[DD-r2SCANH with spin-orbit coupling] InGeSiAs (space group I212121, No. 24): excess of the least direct gap over the band gap by DD-r2SCANH = 0.00 eV
[DD-r2SCANH with spin-orbit coupling] RaPb2TeSe2 (space group Cmcm, No. 63): excess of the least direct gap over the band gap by DD-r2SCANH = 0.45 eV